Simulation summary

MACE-MPA-0 (machine-learned potential) run on orthorhombic Zr₃Se in Cmcm, #63, +3% uniaxial strain parallel to [010] finished: elastic strain energy = 6.744 meV per atom, axial stress under uniaxial loading (tensile positive) = 3.341 GPa
rev-vdW-DF2+SOC run on Cu2CrCl6 in R3 finished: calculated band gap = 0.00 eV
SevenNet-l3i5 (machine-learned potential) run on Sc2Pt8Bi in P4/mmm finished: volume per atom = 17.8 Å³/atom
DFT-PBEsol run on Ir12Co2Ni in I4/m, +1.6% biaxial strain in the (001) plane finished: perpendicular strain ε⊥ along the (001) normal = -1.494 %
r²SCAN-L run on trigonal NbWS₃Se in P3m1, #156 finished: density of states within about 0.4 eV of the Fermi energy = 0.385 states/eV per atom
DFT (r2SCAN) run on monoclinic MgCu₂SiSSe₃ in Cm, #8, biaxial ε∥ = +1.6%, (001) plane finished: calculated band gap = 1.41 eV
DFT (LDA) run on trigonal SnTaS₂Te₂ in P3m1, #156 (remark: doubtful: it includes the strain energy of another functional's geometry) finished: formation energy per atom = -0.42 eV per atom
SevenNet-l3i5 (machine-learned potential) run on tetragonal CaFeIrGe₂ in I4̄m2, #119 finished: formation energy per atom = -0.50 eV per atom
DFT-PBEsol run on trigonal BeSnZnSe₃ in P3m1, #156 finished: calculated Eg^dir = 1.307 eV
hybrid DFT (HSE06) run on chalcopyrite MgGeP₂, biaxial ε∥ = +2%, (001) plane finished: perpendicular strain ε⊥ along the (001) normal = -2.768 %
hybrid DFT (HSE06) run on trigonal MgPb₃Sn₂S₆ in P3m1, #156 finished: calculated band gap = 0.33 eV
WC run on B2 RhIn, biaxial ε∥ = +1.5%, (001) plane finished: density of states within about 0.2 eV of the Fermi energy = 0.531 states/eV per atom, mean Fermi velocity ⟨vF⟩ = 4.166 10⁵ m/s, mean biaxial stress (tension positive) = 1.680 GPa